First-principles data

Compound, Case, Functional, Remark, Reaction energy (each species adsorbed separately) [eV]
decomposition of SiH2I2* to SiHI2* + H* over silicon-terminated tetragonal MoSi2(112) with preadsorbed iodine (5.6 atoms/nm²), A = 1.24 nm², RPBE//rev-vdW-DF2, "not checked against measurements; the surface itself rearranges; the layer rearranges into a higher form than its reference, and a lower one may exist; the search may have missed a lower arrangement of the layer", 1.29